DFT results

PBE0 run on AlIn3P2Sb2 (#8) (remark: doubtful: it includes the strain energy of another functional's geometry) finished: energy relative to the composition-weighted average of In2PSb and Al2PSb in their Cm forms = 2.224 meV per atom